DFT results

We ran GGA-PBEsol on HfPdSn (space group Cmcm, #63) and found that its density of electronic states g(E) within roughly 0.4 eV on either side of the Fermi level is 0.607 states/eV per atom, its Voigt–Reuss–Hill shear modulus is 55.75 GPa, its aggregate Young's modulus Y (VRH) is 148.4 GPa, its max. Γ phonon freq. (computed cell) is 213.6 cm-1, its ν (Hill average) is 0.331 and its longitudinal wave velocity of the polycrystalline aggregate is 4.274 km s⁻¹.
We ran HSE on CoCuZnAl (space group Cmm2, #35) and found that its density of electronic states g(E) within roughly 0.4 eV on either side of the Fermi level is 0.225 states/eV per atom, its spin polarization ratio near the Fermi energy is -12.41 % and its maximum atom-resolved spin moment is 1.602 μB.
We ran HSE on Sr4MgZnAl2In4 (space group P1, #1) and found that its density of electronic states g(E) within roughly 0.4 eV on either side of the Fermi level is 0.337 states/eV per atom and its mixing enthalpy with respect to Cm Sr2MgAlIn2 and Cm Sr2ZnAlIn2 is 2.628 meV atom⁻¹.
We ran r²SCAN on CdNSe2S (space group P-1) and found that its density of electronic states g(E) within roughly 0.4 eV on either side of the Fermi level is 0.183 states/eV per atom.
When Ca2La4Sn2CN (space group I4/mmm, #139) is calculated with r²SCAN, the density of electronic states g(E) within roughly 0.4 eV on either side of the Fermi level is 0.318 states/eV per atom and the max. Γ phonon freq. (computed cell) is 403.2 cm-1.
We ran GGA-PBEsol on ZnCdCu4O6 (space group Pmm2) and found that its density of electronic states g(E) within roughly 0.4 eV on either side of the Fermi level is 0.321 states/eV per atom, its Voigt–Reuss–Hill shear modulus is 31.67 GPa, its aggregate Young's modulus Y (VRH) is 85.03 GPa, its ν (Hill average) is 0.343, its longitudinal wave velocity of the polycrystalline aggregate is 4.438 km s⁻¹ and its transverse wave speed c_T in a polycrystalline solid is 2.172 km s⁻¹.
We ran BEEF-vdW on Nb3ZrS5Te3 (space group P3m1) and found that its density of electronic states g(E) within roughly 0.4 eV on either side of the Fermi level is 0.616 states/eV per atom.
We ran r²SCAN on Hf2SnPtSe8 (space group P2/m, #10) and found that its density of electronic states g(E) within roughly 0.4 eV on either side of the Fermi level is 0.225 states/eV per atom.